First-principles data

Formula  Symmetry  System  Functional  Remark  Result
Ta4N5  I4/m  dissolved Bi, rich limits set by the pure elements or spontaneous vacancies, ignoring other compounds  PBEsol on r2SCAN geometries  not checked against measurements; this route is in doubt  equilibrium interstitial diffusion activation energy Q in the Ta-rich limit, measured from its lowest-energy site 6.00 eV; equilibrium interstitial diffusion activation energy Q in the N-rich limit, measured from its lowest-energy site 7.48 eV
orthorhombic iridium monosilicide  Pnma, no. 62  solute Ga atoms, rich limits set by the pure elements or spontaneous vacancies, ignoring other compounds  RPBE on r2SCAN geometries  not checked against measurements  equilibrium interstitial diffusion activation energy Q in the Ir-rich limit, measured from its lowest-energy site 2.96 eV; equilibrium interstitial diffusion activation energy Q in the Si-rich limit, measured from its lowest-energy site 2.71 eV